Relaxed structures from a DFT study of an O vacancy near the interface of Hf0.5Zr0.5O2/SiO2 on Si(001)

They can include metastable forms and reference structures, such as a clean host or a free molecule. Learned potentials proposed many of the starting structures, and made any amorphous part.

A periodic cell (H8Hf34O259Si244Zr32, charge +2), relaxed in HSE06:
577
Lattice="10.8885 10.8885 0 -10.8885 10.8885 0 1.0861 -0.355 38.0228" pbc="T T T"
O -8.037 13.606 0.126
O 2.858 13.613 0.142
O -2.563 8.102 0.175
O -2.568 18.987 0.2
Si -1.434 9.269 0.271
Si -6.86 14.729 0.282
Si 4.034 14.736 0.298
Si -1.43 20.144 0.28
Si 1.596 1.72 0.416
Si 1.999 7.051 0.393
Si -6.778 9.397 0.436
Si 4.101 9.378 0.43
Si 1.605 12.614 0.441
Si 2.016 17.95 0.384
Si -3.688 6.973 0.49
Si -3.691 17.856 0.51
Si -1.713 3.57 0.625
Si -3.39 12.671 0.588
Si 7.507 12.682 0.6
Si -1.715 14.449 0.625
Si 0.239 8.153 1.554
Si -8.06 10.944 1.629
Si 2.834 10.936 1.63
Si 0.246 19.032 1.555
Si 3.027 5.452 1.718
Si -5.25 8.193 1.748
Si -2.41 10.899 1.728
Si 8.48 10.896 1.727
Si -5.222 13.666 1.663
Si 5.67 13.667 1.673
Si 3.028 16.35 1.722
Si -2.582 5.388 1.798
Si 5.632 8.19 1.754
Si -2.578 16.267 1.805
Si 0.105 2.758 1.852
Si 0.103 13.65 1.863
Si -1.106 6.795 2.998
Si -9.36 9.534 3.004
Si 1.527 9.535 3.005
Si -6.62 12.268 2.986
Si 4.271 12.264 2.988
Si -1.101 17.677 3
Si 1.56 4.154 3.069
Si -6.543 6.801 3.128
Si 4.341 6.794 3.129
Si -3.856 9.567 3.057
Si 7.031 9.567 3.056
Si 1.56 15.049 3.073
Si -1.101 1.29 3.193
Si -3.963 4.111 3.161
Si -1.103 12.178 3.197
Si -3.967 14.993 3.16
Si -2.537 2.709 4.434
Si 0.213 5.49 4.438
Si -7.974 8.191 4.386
Si -2.482 8.165 4.377
Si 2.912 8.188 4.385
Si -5.259 10.917 4.388
Si 5.631 10.915 4.39
Si -7.96 13.63 4.384
Si -2.54 13.596 4.436
Si 2.928 13.629 4.38
Si 0.214 16.377 4.445
Si -2.482 19.05 4.373
Si -5.244 5.469 4.54
Si -10.63 10.836 4.499
Si 0.259 10.838 4.501
Si -5.244 16.354 4.539
Si -1.155 4.093 5.77
Si 4.253 4.082 5.806
Si -3.831 6.837 5.807
Si 1.568 6.847 5.778
Si -6.603 9.544 5.762
Si -1.15 9.499 5.798
Si 4.285 9.543 5.76
Si -9.281 12.26 5.79
Si -3.905 12.253 5.78
Si 1.607 12.263 5.79
Si 6.984 12.255 5.779
Si -1.156 14.98 5.772
Si 4.252 14.971 5.803
Si -3.83 17.723 5.805
Si 1.57 17.735 5.78
Si -1.151 20.385 5.795
Si 0.215 2.732 7.13
Si 2.913 5.478 7.134
Si -5.225 8.195 7.138
Si 5.663 8.193 7.135
Si -2.522 10.891 7.113
Si 8.365 10.888 7.111
Si -5.248 13.619 7.141
Si 0.214 13.62 7.132
Si 5.638 13.62 7.137
Si 2.912 16.364 7.135
Si -2.493 5.451 7.163
Si 0.21 8.162 7.164
Si -7.934 10.908 7.161
Si 2.954 10.909 7.159
Si -2.493 16.338 7.164
Si 0.209 19.048 7.165
Si -1.171 1.365 8.47
Si -3.89 4.085 8.492
Si 1.564 4.121 8.484
Si -6.592 6.813 8.489
Si -1.141 6.812 8.533
Si 4.297 6.816 8.49
Si -9.315 9.53 8.497
Si 1.574 9.535 8.498
Si -3.856 9.552 8.498
Si 7.028 9.55 8.498
Si -6.57 12.268 8.524
Si -1.17 12.257 8.476
Si 4.315 12.269 8.522
Si -3.886 14.974 8.498
Si 1.562 15.008 8.489
Si -1.141 17.698 8.536
Si 2.958 2.792 9.829
Si 0.172 10.876 9.828
Si 11.059 10.871 9.822
Si 8.347 13.6 9.847
Si 2.955 13.677 9.834
Si -5.238 5.45 9.858
Si 0.217 5.45 9.879
Si 5.653 5.453 9.859
Si -7.933 8.184 9.859
Si -2.516 8.185 9.873
Si 2.957 8.19 9.858
Si 8.369 8.182 9.874
Si -5.185 10.915 9.87
Si 5.697 10.916 9.867
Si -2.536 13.604 9.858
Si 0.214 16.335 9.887
Si 1.566 1.385 11.057
Si 1.563 12.277 11.073
Si -1.201 4.094 11.179
Si -3.894 6.823 11.21
Si 1.59 6.83 11.214
Si 6.992 6.824 11.219
Si -6.521 9.532 11.195
Si 4.36 9.541 11.201
Si -1.2 14.985 11.201
Si 1.589 17.713 11.22
Si 4.321 4.112 11.265
Si -1.179 9.547 11.262
Si 9.707 9.544 11.259
Si -3.856 12.254 11.288
Si 7.028 12.251 11.283
Si 4.318 14.997 11.267
Si 0.171 2.66 12.407
Si -7.906 10.986 12.379
Si 2.973 10.988 12.401
Si 0.176 13.553 12.436
Si -2.538 5.476 12.561
Si 2.971 5.524 12.597
Si -5.194 8.177 12.635
Si 0.225 8.184 12.574
Si 5.688 8.186 12.635
Si -2.545 16.368 12.581
Si 2.971 16.407 12.606
Si 0.22 19.07 12.573
Si -2.55 10.858 12.699
Si 8.332 10.856 12.693
Si -5.205 13.629 12.655
Si 5.68 13.624 12.654
Si 1.525 4.049 13.676
Si -9.205 9.616 13.711
Si 1.673 9.617 13.737
Si 1.529 14.944 13.713
Si -1.151 6.827 13.927
Si -6.605 12.211 13.917
Si -1.099 12.223 13.931
Si 4.279 12.219 13.933
Si 9.791 12.224 13.909
Si -1.156 17.726 13.944
Si -3.86 4.132 14.004
Si 4.258 6.924 14.049
Si -3.871 15.023 14.027
Si -6.617 6.907 14.053
Si -3.875 9.485 14.15
Si 7.007 9.491 14.154
Si 2.617 2.532 15.035
Si 0.055 5.185 15.049
Si 0.576 0.2 15.121
Si 2.62 13.423 15.074
Si 0.043 16.083 15.072
Si -2.152 2.987 15.171
Si -7.594 8.775 15.176
Si 3.285 8.781 15.204
Si -5.787 10.408 15.216
Si 5.097 10.413 15.227
Si 0.571 11.087 15.158
Si -2.159 13.871 15.192
Si -5.005 5.754 15.323
Si 5.864 5.779 15.321
Si -2.64 7.852 15.469
Si 8.24 7.868 15.486
O 1.569 1.407 15.599
O 1.569 12.294 15.616
O -1.036 4.093 15.67
O -1.048 14.988 15.683
O -3.816 6.771 15.78
O 7.067 6.78 15.78
H 0.848 5.8 16.136
H 0.815 16.702 16.172
O 3.034 3.394 16.356
O 3.034 14.245 16.419
O -2.711 13.114 16.536
O 8.161 13.128 16.511
O 0.309 21.123 16.504
O 0.327 10.257 16.558
H -5.522 10.827 16.623
H 5.372 10.833 16.632
O 2.5 19.527 16.639
O 5.15 5.416 16.746
O 2.501 8.65 16.677
O 5.212 16.218 16.749
O -1.971 8.102 16.967
O -2.007 19.014 16.998
Si 1.303 9.371 17.515
Si 1.289 20.24 17.458
Si 2.597 3.413 17.904
O -0.814 5.939 18.002
Si -3.01 13.629 18.031
Si 7.896 13.592 18.026
Si 2.577 14.315 17.962
O -4.397 14.456 17.967
O 1.082 4.004 18.101
Si 5.32 4.659 18.145
O 6.461 14.34 18.059
O 1.069 14.942 18.111
O -0.895 16.847 18.055
Si -1.076 7.525 18.195
O 0.352 8.276 18.233
Si 5.341 15.498 18.171
Si -1.094 18.445 18.217
O 0.36 19.138 18.184
O -1.66 3.516 18.509
O -8.207 12.794 18.455
O -1.654 14.391 18.533
O 3.827 4.207 18.624
Si -0.374 4.517 18.637
O -8.938 10.266 18.616
O 2.612 12.835 18.584
O 1.999 10.273 18.67
O 3.831 15.111 18.654
Si -0.393 15.429 18.668
O 7.659 12.328 18.979
O -3.39 12.407 18.998
O -4.917 5.55 19.344
O 5.899 5.577 19.355
Si -8.81 11.66 19.399
Si 2.03 11.659 19.495
O -1.831 7.719 19.655
O -1.768 18.761 19.7
O 0.597 1.323 19.84
O 0.504 12.088 19.875
O 6.765 10.091 20.034
O -4.289 10.159 20.1
O -0.186 4.74 20.233
Si 7.637 11.446 20.309
Si -3.409 11.517 20.326
O -0.174 15.665 20.25
O -1.839 11.167 20.599
O 9.22 11.158 20.641
O -7.909 11.468 20.726
Si -4.543 5.22 20.877
O 2.893 11.519 20.855
Si -4.532 16.104 20.861
Si -0.357 1.069 21.091
Si -0.516 11.92 21.085
Si -1.632 7.978 21.242
O -3.077 15.486 21.151
O -3.081 4.644 21.268
Hf 6.003 8.817 21.306
Si -1.665 18.95 21.303
Hf -4.844 8.836 21.415
O -5.598 15.05 21.536
O 5.246 15.07 21.494
O -4.614 6.684 21.595
O 6.329 6.692 21.555
O -0.478 8.968 21.591
O 7.095 12.16 21.647
O -3.925 12.239 21.671
O 3.249 16.717 21.735
O 3.283 5.775 21.806
Zr -1.174 15.376 21.848
Zr -1.135 4.51 21.862
O -0.817 13.322 21.907
O -0.594 19.951 21.867
O -0.748 2.426 21.973
O -6.707 8.335 22.026
O 4.163 8.27 22.006
O 2.803 3.204 22.145
O -2.983 8.496 22.052
O 7.831 8.58 22.079
O -1.537 17.526 22.111
O -1.484 6.602 22.156
O 1.579 7.717 22.216
O 2.805 14.089 22.19
Si 3.85 15.297 22.238
O 1.641 18.776 22.157
O 0.531 0.387 22.295
Si 3.893 4.363 22.275
O 0.158 11.19 22.374
Si 3.05 18.145 22.438
Si 3.036 7.212 22.468
O 5.45 10.282 22.588
Hf -7.998 12.01 22.608
Hf 3.092 11.988 22.744
O -5.161 10.092 22.934
Zr 0.71 9.27 23.14
O 0.383 4.924 23.247
O 0.379 15.707 23.215
Zr 0.762 20.197 23.237
Zr -3.307 6.588 23.346
O 2.602 10.024 23.302
Zr -3.301 17.585 23.37
Hf 6.573 11.785 23.521
O -8.167 10.16 23.578
Hf -4.226 11.823 23.587
O 4.849 12.814 23.589
O -6.334 12.486 23.714
O 1.57 12.74 23.767
O 1.58 1.95 23.86
O -4.442 5.003 23.884
O 3.812 15.489 23.901
O -4.444 15.968 23.92
Hf -0.44 1.638 24.013
O 3.882 4.48 23.965
Hf -0.473 12.452 23.978
O 8.416 12.909 24.03
O -2.423 13.109 23.993
O -2.042 15.87 23.963
O -2.018 4.903 24.062
O 3.341 7.186 24.134
O 5.877 7.662 24.134
O 3.332 18.103 24.113
Zr 4.453 9.245 24.155
Hf 1.797 3.918 24.281
O -4.989 7.607 24.254
Zr -6.462 9.14 24.266
Hf 1.815 14.735 24.252
O 0.587 7.861 24.713
O 0.6 18.728 24.67
Zr -0.459 6.121 24.834
O -3.247 10.57 24.789
O -0.21 10.638 24.802
O 10.664 10.698 24.755
Zr -0.474 16.966 24.779
O -2.202 7.357 24.883
O 6.26 10.197 24.905
O -2.172 18.373 24.858
Hf 5.043 6.009 25.084
Zr 7.498 14.519 25.078
Zr -3.33 14.624 25.078
Hf 4.995 16.785 25.065
O 3.724 11.207 25.157
O 0.1 13.927 25.341
O 0.069 3.106 25.352
O -4.404 12.848 25.383
O 6.572 12.6 25.539
O 1.344 16.356 25.532
O 1.313 5.514 25.602
Zr -6.371 13.39 25.64
O -5.818 10.52 25.722
Zr 4.524 13.08 25.761
O 2.626 3.11 25.979
O 2.7 13.897 25.969
O 5.565 14.892 26.018
Hf 2.16 7.327 26.116
O -7.451 8.827 26.145
O 3.695 8.779 26.078
O -5.335 15.048 26.099
Hf 2.054 18.203 26.16
O -4.221 6.171 26.385
O 6.689 6.357 26.426
O 3.723 6.035 26.582
O 8.71 9.744 26.574
Zr -3.935 10.59 26.587
O 3.738 16.975 26.6
Zr 6.927 10.65 26.748
O -1.094 16.937 26.689
Hf -2.738 7.498 26.83
Hf -0.317 10.42 26.809
Hf 10.642 10.445 26.823
Hf 8.327 7.596 26.876
O -2.069 9.461 26.92
O -9.188 11.548 26.921
O -2.852 3.789 26.971
O -0.856 6.56 27
O 1.261 9.075 27.015
Zr 3.095 10.495 26.981
O 1.496 11.642 26.988
O -2.929 14.674 27.001
O 0.958 19.77 27.006
O -0.836 1.478 27.13
O -0.982 12.284 27.132
Hf 0.907 13.575 27.235
Hf 1.023 2.624 27.259
Zr -7.467 10.509 27.298
O -4.372 8.71 27.443
O 4.727 11.788 27.413
O -6.459 12.373 27.374
O 6.535 8.898 27.646
Zr 6.467 15.739 27.982
Zr -4.39 15.9 28
O -3.751 12.019 28.105
O -0.47 3.9 28.24
O 2.014 6.949 28.179
O 7.296 12.041 28.194
O 1.837 17.689 28.187
O -0.544 14.74 28.272
O -1.114 18.723 28.324
O 2.266 3.738 28.445
Hf -2.086 13.348 28.416
Hf 8.895 13.352 28.433
O 2.21 14.61 28.417
O 4.904 14.524 28.53
Zr 3.385 5.483 28.625
O -2.859 6.226 28.592
Zr 3.31 16.308 28.566
O 4.885 3.863 28.691
O -2.897 17.004 28.692
Hf -0.974 5.716 28.912
O -5.694 6.36 28.903
O 5.181 6.516 28.929
O -6.018 10.219 28.939
O 10.516 10.322 28.928
Hf -0.968 16.683 28.905
O -8.443 9.702 28.973
O 2.929 9.707 28.981
O -0.238 10.139 28.951
Zr 1.106 8.588 29.113
Zr -5.356 12.919 29.14
Zr 0.667 19.338 29.085
Hf -5.183 8.296 29.279
Zr 5.611 12.725 29.286
O 0.946 1.817 29.422
Hf 5.768 8.421 29.482
O 0.895 12.697 29.457
O -3.627 14.311 29.461
O 7.328 14.357 29.461
O 5.458 10.565 29.815
O -0.004 7.115 29.955
O -7.102 12.31 30.02
O 3.725 12.398 29.962
Hf 2.357 2.926 30.319
O -3.575 8.411 30.311
O -1.68 12.669 30.282
O 9.26 12.766 30.325
Hf 2.328 13.819 30.32
O 0.159 17.728 30.265
O 2.798 5.119 30.467
O 7.358 8.217 30.476
Hf -7.469 10.296 30.542
O 2.915 15.936 30.453
Zr -0.04 11.338 30.636
Zr 10.845 11.335 30.648
Hf 3.648 10.42 30.698
O -1.297 4.635 30.811
O -6.402 8.607 30.922
O -1.357 15.499 30.854
O 4.45 8.543 31.029
O 1.064 9.358 31.008
O 0.831 20.226 30.997
O -5.037 13.332 31.305
O 5.84 13.414 31.322
Zr -3.002 14.109 31.48
Zr 7.917 14.113 31.495
O 1.953 0.833 31.657
O 1.955 11.755 31.702
O 1.041 14.573 31.744
O 1.068 3.64 31.776
Si -3.195 8.479 31.882
Si 7.693 8.391 32.045
O 3.546 3.383 32.103
Si -0.284 4.475 32.057
O -3.778 4.942 32.135
O -1.715 7.936 32.101
Si -0.321 15.373 32.086
Hf 0.266 7.905 32.243
O 3.487 14.249 32.166
O -3.852 15.798 32.16
O 2.412 7.221 32.338
O 2.423 18.096 32.293
O -1.738 18.71 32.293
Hf 0.246 18.722 32.268
O 7.451 9.932 32.441
O -3.442 9.999 32.357
O -1.006 10.963 32.355
O 9.851 10.99 32.355
Zr 2.563 5.188 32.577
O 0.344 5.851 32.592
Si -6.045 13.452 32.586
Si 4.826 13.485 32.603
Zr 2.512 16.066 32.56
O -4.343 7.606 32.712
O -7.717 9.827 32.733
O -3.046 12.603 32.72
O 7.794 12.578 32.697
O 0.342 16.682 32.748
O 3.2 9.847 32.833
O 6.488 7.572 32.857
O 4.26 11.983 32.92
Hf -6.819 7.959 33.013
Si -2.476 11.133 33.018
Si 8.393 11.122 33.032
O -6.644 11.996 32.989
O 4.773 16.871 33.003
O 4.716 5.944 33.06
Si -4.469 5.981 33.132
Hf 4.064 7.967 33.075
Si -8.146 11.353 33.066
Si 2.732 11.375 33.106
O -1.119 3.611 33.166
Si 6.37 5.922 33.2
O -1.113 14.47 33.195
O -5.454 14.178 33.919
O 5.431 14.187 33.934
O 0.257 8.728 34.004
O 0.279 19.609 34.026
O 1.907 0.786 34.37
O 1.915 11.685 34.417
O 2.381 5.241 34.513
O 2.485 16.137 34.499
O -3.685 5.893 34.551
O -2.635 10.944 34.63
O 8.26 10.972 34.648
O -3.69 16.71 34.593
Si -0.903 3.447 34.839
O 3.404 7.629 34.91
Si -0.899 14.317 34.856
O 3.437 18.546 34.859
O 0.618 2.882 35.161
O 0.634 13.784 35.187
O -1.641 7.483 35.303
O 8.781 13.408 35.331
O -1.62 18.332 35.335
O 3.48 2.532 35.391
O -1.261 4.928 35.361
O -2.082 13.365 35.353
O 3.489 13.423 35.408
O -1.267 15.783 35.406
Si 1.954 1.942 35.526
Si -0.162 8.167 35.463
Si -5.779 13.666 35.457
Si 5.113 13.684 35.476
Si 2.477 17.391 35.527
Si -0.138 19.027 35.468
Si -2.41 6.08 35.556
Si 2.42 6.488 35.551
O -4.686 12.446 35.59
O 6.201 12.461 35.605
Si 1.96 12.849 35.561
Si -2.407 16.94 35.585
Si -3.077 12.115 35.662
Si 7.811 12.144 35.669
O 0.918 7.023 35.805
O 0.963 17.891 35.792
O -0.101 9.25 36.688
O -5.453 14.674 36.691
O 5.442 14.69 36.709
O -0.083 20.104 36.701
O 1.879 1.246 36.98
O 2.841 5.916 37.001
O -3.035 6.019 37.044
O 1.883 12.146 37.009
O 2.905 16.827 36.979
O -3.043 16.898 37.07
H -5.048 9.615 37.246
H 5.829 9.593 37.237
O -2.746 11.665 37.16
O 8.16 11.699 37.162
H -0.17 3.623 37.303
H -0.157 14.512 37.313
O -6.779 7.916 37.977
O 4.102 7.893 37.972
